Calculated properties

| Crystal | Symmetry | System | Functional | Result |
|---|---|---|---|---|
| Nb1 Pd6 Zn1 | P4/mmm, tetragonal | - | r2SCAN meta-GGA | mean atomic volume 14.9 Å³/atom |
| Se8 Sn3 Ta1 | P-3m1, trigonal | point defect Se_Sn^0 (site 1 of 2), 36 atoms per supercell, pure elements as reference | rev-vdW-DF2 | defect formation enthalpy ΔH_f 1.37 eV |